DFT results

Formula; System; Method; Remark; Binding energy (positive if bound) relative to interstitial F 5.1 Å into the amorphous InGaZnO4 (Fermi level at the VBM of amorphous InGaZnO4) [eV]; Binding energy (positive if bound) relative to interstitial F 5.1 Å into the amorphous InGaZnO4 (Fermi level at mid-gap of amorphous InGaZnO4) [eV]
an O vacancy with added F near the interface of amorphous SiO2 on amorphous InGaZnO4; 1.2 Å into the amorphous InGaZnO4 from interface 2; r2SCAN; "one site in one model; includes a wider rearrangement of the stack; a lower structure may be missing; not checked against measurements"; 1.24; 2.27